Simulation summary

crystal	system	method	shortest bond from adsorbate C to surface Cu [Å]
CNMe adsorbed on bare Cu(111)	coverage 1.14 per nm², intact	vdW-DF2	1.93